## rhombohedral CoCrF$_6$ (R$\bar{3}$)
DFT (PBE) results
largest atomic magnetic moment: 2.79 μ_B
μ$_{0M}$: 0.12 T
absolute spin polarisation at the Fermi level: 100 %
E(lowest non-FM order) − E(FM): -143 meV per magnetic atom

## hexagonal HfCo$_3$Si$_2$ (P6/mmm)
DFT (r2SCAN) results
magnetization M: 0.00 μB/atom

## CaMn2Ga2 (Immm)
DFT (r2SCAN) results
largest atomic magnetic moment: 3.83 μ_B
μ$_{0M}$: 0.00 T
absolute spin polarisation at the Fermi level: 0.0 %
E(lowest non-FM order) − E(FM): -130 meV per magnetic atom

## trigonal Mg$_5$PbBi$_2$ (P$\bar{3}$m1), compare: mixture
DFT (PBEsol) results
PBEsol equilibrium volume: 27.84 Å^3/atom
PBEsol formation enthalpy ΔH$_f$ at 0 K: -0.148 eV atom⁻¹